First-principles data

ErGdO2Se (No. 156) was studied in r²SCAN shifted to the HSE06 gap, where its refractive index at 589 nm (across c) equals 2.31 and its refractive index at 589 nm (along c) equals 2.35.
Within r2SCAN meta-GGA, Ca2MnIr3Ge4 (P-4m2) (remark: metallic, and in good metals electrons carry most of the heat) is found to have a bulk over shear modulus of 3.45, a longitudinal sound speed of 4.32 km/s, a transverse sound speed of 1.97 km/s, a mean sound speed of 2.23 km/s, a Debye temperature of 252 K and a minimum lattice thermal conductivity of 0.67 W/(m K).
Cl3FeNa (No. 11) was studied in HSE06 hybrid DFT, where its theoretical least direct gap equals 3.75 eV.
Mn3Te4 (No. 12) was studied in r2SCAN meta-GGA, where its states at the Fermi level per eV per atom of its element (Mn 3d) equals 0.15, its states at the Fermi level per eV per atom of its element (Te 5s) equals 0.005 and its states at the Fermi level per eV per atom of its element (Te 5p) equals 0.55.
Within r2SCAN meta-GGA, Cr4IrMo (No. 216) is found to have a sizes of spin moments (with spin-orbit coupling, Cr) of 0.38 μB.
Cl4InU (No. 15) was studied in r²SCAN+U, where its field gradient Vzz (In) equals -4.49 ×10²¹ V/m², its field gradient's asymmetry (In) equals 0.19, its quadrupole coupling size (In) equals 83.7 MHz and its highest NQR line (In) equals 13.9 MHz.
HI2Tb (No. 160) was studied in r²SCAN+rVV10 shifted to the HSE06 gap (remark: 4f levels left out), where its onset of direct absorption at 1 per μm equals 3.98 eV, its theoretical onset above band gap equals 0.33 eV, its onset of direct absorption at 10 per μm equals 4.06 eV, its direct absorption at 589 nm equals 0.00 per μm and its efficiency of an ideal solar cell 0.5 μm thick by direct absorption equals 0.0 %.
Within r2SCAN meta-GGA, B4DyNi (No. 139) is found to have a states at the Fermi level per eV per atom of its element (Dy 5d) of 0.41, a states at the Fermi level per eV per atom of its element (Ni 3d) of 0.63 and a states at the Fermi level per eV per atom of its element (B 2p) of 0.14.